First-principles data

[r²SCAN] Ag4Zn5Al2 (P2/m): V_zz(Al) = 1.22 ×10²¹ V/m², asymmetry parameter η of the Al EFG tensor = 0.68, absolute value of the nuclear quadrupole coupling constant of aluminum = 4.34 MHz, highest-frequency Al NQR line = 1.21 MHz